DFT results

formula, symmetry, system, theory, remark, result
Y3Ga3Si, Imm2, (001) surface, "RPA, on RPBE's structures", -, adsorption energy of CO in the RPA -1.02 eV
Pt3B2, R-3c, (01-12) surface, r2SCAN, -, work function 5.3 eV
SrCoRuO5, C2/c, (110) facet, r2SCAN, -, surface energy 0.9 J/m2
CaPd2Au3, P6/mmm, (21-31) facet, r2SCAN, -, surface energy 1.1 J/m2
Bi3InTe6, R3m, (0001) facet, r2SCAN+rVV10, -, surface energy 0.2 J/m2
Ni16Ti7SiO32, P-43m, -, HSE06, -, calculated band gap 4.3 eV
GdNiSi2, Cmcm, (131) facet, r2SCAN, "on (131), O next to Gd, H to Si", energy of H2O's fragments side by side in r2SCAN -1.38 eV
PrMn2Ge2, I4/mmm, (112) surface, r2SCAN, -, surface energy 1.2 J/m2
LaFe2Si2, I4/mmm, -, PBEsol, -, net magnetic moment 0.0 μB/atom
V12RhGe3, Fm-3, -, r2SCAN, the magnetic order is undecided, net magnetic moment 0.0 μB/atom
V16OSe15, Fmm2, -, HSE06, -, calculated band gap 2.4 eV
Ta3MnRu4, P4/mmm, (100) facet, r2SCAN, "on the TaMnRu2 side of (100), O next to Ta, H to Mn, Ru and Ta", energy of H2O's fragments side by side in r2SCAN -2.30 eV